Calculated properties

Ag2ICl [R-3m], ion: Ag, by: vacancy, directions: 1 / r2SCAN+rVV10 (on a learned potential's structures, which DFT didn't relax again where its forces were small, with any size correction from that potential's own relaxations) / silver vacancy migration energy 0.19 eV